DFT results

We ran r²SCAN on a (010) slab of CrB-type YSi and found that its surface energy σ is 1.09 J/m².
When the (001) surface of BaZnSb2 (Pnma) is calculated with r²SCAN (remark: perhaps lowered by a distortion), the surface energy σ is 0.47 J/m².
When a (131) slab of orthorhombic Mn2Rh (Cmcm) is calculated with r²SCAN, the surface energy σ is 1.87 J/m².
We ran r²SCAN on a (130) slab of orthorhombic Zr3CdO (Cmcm) and found that its surface energy σ is 1.57 J/m².
We ran r²SCAN on the (131) surface of Ti2Ge3Si (C2221) and found that its surface energy σ is 1.44 J/m².
We ran r²SCAN on a (11-20) slab of rhombohedral ordered MgSe0.75S0.25 (R3m) and found that its surface energy σ is 0.56 J/m².
When the (103) surface of Hf4MoIr3 (I4/mmm) is calculated with r²SCAN, the surface energy σ is 2.39 J/m².
When the (101) surface of V5Ge3 (I4/mcm) is calculated with r²SCAN, the surface energy σ is 1.79 J/m².
We ran r2SCAN+rVV10 on a (10-2) slab of monoclinic SrAl2O4 and found that its surface energy σ is 1.58 J/m².
We ran r²SCAN on a (10-10) slab of rhombohedral Mn2Fe5Al (R-3m) and found that its surface energy σ is 2.11 J/m².
We ran r²SCAN on a (111) slab of orthorhombic Y4Ga2O (Cmce) and found that its surface energy σ is 1.13 J/m².
When a (01-15) slab of rhombohedral Sc5SbTe4 (R-3m) is calculated with r2SCAN+rVV10, the surface energy σ is 0.92 J/m².
We ran r²SCAN on a (0001) slab of kappa-phase Zr9Mo4B and found that its surface energy σ is 2.28 J/m².
We ran PBEsol on the (203) surface of ThMg (P4/nmm) and found that its surface energy σ is 1.08 J/m².
When a (131) slab of monoclinic PtTh3Te2 (C2/m) is calculated with r2SCAN+rVV10, the surface energy σ is 0.99 J/m².
When a (101) slab of orthorhombic NiRhB (Pnma) (spin polarization neglected) is calculated with r²SCAN, the surface energy σ is 2.41 J/m².
We ran r²SCAN on a (201) slab of orthorhombic AgCdInS3 (C2221) and found that its surface energy σ is 0.49 J/m².
When a (100) slab of perovskite TmCoO3 (spin polarization neglected) is calculated with r2SCAN+rVV10, the surface energy σ is 2.24 J/m².
We ran r2SCAN+rVV10 on a (001) slab of triclinic PdTeI2 (P-1) and found that its surface energy σ is 0.16 J/m².
When a (0001) slab of trigonal Cs3Nd(PO4)2 (P-3m1) is calculated with r²SCAN, the surface energy σ is 0.29 J/m².
We ran r²SCAN on a (010) slab of orthorhombic Ca2PbO4 (Pbam) and found that its surface energy σ is 1.22 J/m².
When the (10-14) surface of KZn4P3 (R-3m) is calculated with r2SCAN+rVV10, the surface energy σ is 0.51 J/m².
When a (110) slab of monoclinic ordered CuAlSe1.5S0.5 (C2) is calculated with r²SCAN, the surface energy σ is 0.48 J/m².
When a (20-1) slab of monoclinic La6Rh3Pd (P21/m) is calculated with r²SCAN, the surface energy σ is 0.66 J/m².
We ran r²SCAN on the (001) surface of CsCdAsO4 (P21/m) and found that its surface energy σ is 0.15 J/m².
We ran r²SCAN on a (101) slab of tetragonal Ti5SiSb2 (I4/mcm) and found that its surface energy σ is 1.66 J/m².
We ran r2SCAN+rVV10 on a (113) slab of tetragonal NdPdBi2 (P4/nmm) and found that its surface energy σ is 0.97 J/m².
When a (210) slab of tausonite (SrTiO3) is calculated with r2SCAN+rVV10, the surface energy σ is 1.51 J/m².
When a (111) slab of cubic Th3In2C (P4132) is calculated with r²SCAN, the surface energy σ is 1.01 J/m².
We ran r²SCAN on a (211) slab of cubic Y4PtAl (F-43m) and found that its surface energy σ is 1.23 J/m².
When a (100) slab of cubic Lu2ZnSe4 (Fd-3m) is calculated with r²SCAN, the surface energy σ is 0.52 J/m².
When a (111) slab of orthorhombic Y2Ni2In (Cmmm) (spin polarization neglected) is calculated with r²SCAN, the surface energy σ is 1.23 J/m².